Hg1 O2 Zn1 (R3̄m)
functional: r2SCAN shifted to the HSE06 gap
refractive index at 589 nm (across c): 2.33
refractive index at 589 nm (along c): 2.76

Al2 O1 P2 Rb2 (C2/m)
functional: r2SCAN shifted to the HSE06 gap
refractive index at 589 nm (at 19° from a): 2.14
refractive index at 589 nm (at 11° from c): 2.41
refractive index at 589 nm (along b): 2.53